Simulation summary

## monoclinic ZrO₂ [P2₁/c], Zn_Zr defect, charge -1, spin 1/2, about C1 symmetry, nucleus: Zr with 7 O at 2.06 to 2.28 Å, 2.13 Å from the atom with the most spin
PBEsol on HSE06 geometries results
remark: this charge is never the stable one; the isotropic part lacks core polarization
axial ⁹¹Zr hyperfine coupling b (A∥ = a + 2b): 0.35 MHz